At the r2SCAN meta-GGA level, the (11-20) surface of HgGeS [P3m1] (7.1 Å film) shows a mean nearest-neighbour (NN) spacing of 2.497 Å, a vertical distance between the film's topmost and bottommost nuclei of 5.748 Å and a shortest nearest-neighbor distance of 2.288 Å.
At the r2SCAN meta-GGA level, the Ru$_{2}$AuAl$_{3}$(110) surface [P4/mmm] (10.9 Å thin film) shows a mean nearest-neighbour (NN) spacing of 2.542 Å, a vertical distance between the film's topmost and bottommost nuclei of 8.963 Å and a shortest nearest-neighbor distance of 2.447 Å.